Computed values

Al2AsP (P3m1) (ε_biax = -4.5% in the (11-20) plane) was studied in HSE06@PBE, where its calculated direct gap E_g,dir equals 2.072 eV.
Within PBE0@PBE, Mg2SSe (P3m1) is found to have a calculated direct gap E_g,dir of 4.274 eV.
Within r²SCAN, GeMnO3 ilmenite (remark: doubtful: two programs disagree under PBEsol) is found to have a calculated direct gap E_g,dir of 2.098 eV.
CdHgSe2 (P3m1) was studied in HSE06+D3(BJ), where its calculated direct gap E_g,dir equals 0.641 eV.
Janus SSeSn (ε_biax = +1.6% in the (0001) plane) was studied in PBE+D3(BJ), where its calculated direct gap E_g,dir equals 0.841 eV.
Within HSE06@PBE, S3SeSn2 (Imm2) (under biaxial strain of +1.5% in the (001) plane, other dimensions fixed) is found to have a calculated direct gap E_g,dir of 1.559 eV.
O3SiZn (Ibam) (-0.75% strain applied along the [100] axis) was studied in r²SCAN, where its calculated direct gap E_g,dir equals 4.176 eV.
Within PBE0, AlGa3In2Sb6 (P3m1) (remark: doubtful: the step to a band edge, which was taken from another method's bands, may not hold here) is found to have a calculated direct gap E_g,dir of 0.901 eV.
Within HSE06@PBE, Au3PS3 (R3c) is found to have a calculated direct gap E_g,dir of 2.648 eV.
Within GW (G0W0 from PBEsol), PtS4Zr (P2/m) is found to have a calculated direct gap E_g,dir of 1.313 eV.
Within PBEsol, MgO4SnZn (Imma) is found to have a calculated direct gap E_g,dir of 0.888 eV.
Within GW (G0W0 from PBE), Al2As6Ga3In (P3m1) is found to have a calculated direct gap E_g,dir of 1.044 eV.
Within PBEsol, Ga2InO6Y (R3) (lattice parameters set to ScInGa2O6 values) is found to have a calculated direct gap E_g,dir of 3.035 eV.
Within HSE06@PBE, CaHf2O6Pb (Amm2) is found to have a calculated direct gap E_g,dir of 4.549 eV.
HgMgSe2 (R3m) (ε_biax = +0.8% in the (0001) plane) was studied in HSE06@PBE, where its calculated direct gap E_g,dir equals 0.929 eV.
Within rSCAN, In2GaP2As (Imm2) is found to have a calculated direct gap E_g,dir of 0.945 eV.